| formula | system | method | remark | result |
|---|---|---|---|---|
| gaseous ZnCl(NC4H8) | name: chloro(pyrrolidino)zinc | G0W0@ωB97X-D3(BJ)//ωB97X-D3(BJ) | - | BE of occupied level 1 (levels counted from the highest, degeneracies grouped) 8.2 eV |
| gaseous Si(OEt)3 | name: triethoxosilicon | G0W0@ωB97X-D3(BJ)//ωB97X-D3(BJ) | not checked against measurements | BE of occupied level 1 (levels counted from the highest, degeneracies grouped) 7.8 eV; BE of occupied level 2 (levels counted from the highest, degeneracies grouped) 10.8 eV; BE of occupied level 3 (levels counted from the highest, degeneracies grouped) 11.5 eV; BE of occupied level 4 (levels counted from the highest, degeneracies grouped) 11.6 eV; BE of occupied level 5 (levels counted from the highest, degeneracies grouped) 11.8 eV; BE of occupied level 6 (levels counted from the highest, degeneracies grouped) 12.2 eV |